First-principles data

We ran PBEsol on Cr3MnGa2 (#99) and found that its average volume per atom is 11.9 Å^3/atom.
We ran r2SCAN on ZrMo2O8 (C2/c) (-2.25% uniaxial strain along [001]) and found that its d_max from Zr to its first coordination shell is 2.263 Å and its mean lateral strain ε_lat is 0.579 %.
We ran r²SCAN+D3(BJ)-ATM on In2Ga2AlSb5 (#44) and found that its average volume per atom is 31.0 Å^3/atom.
We ran PET-OMat-S (machine-learned potential) on IrSnTe (#14) (biaxially strained by -1.5% in the (001) plane) and found that its strain energy is 7.629 meV per atom and its mean in-plane stress (negative in compression) is -3.707 GPa.